| formula | functional | polycrystalline shear modulus in the Voigt-Reuss-Hill approximation [GPa] | Young's modulus (Voigt–Reuss–Hill average) [GPa] | elastic constant C11 [GPa] | elastic constant C12 [GPa] | elastic constant C13 [GPa] |
|---|---|---|---|---|---|---|
| CuAu-ordered GaP0.5As0.5 | PBEsol | 47.84 | 119.2 | 150.7 | 28.01 | 55.53 |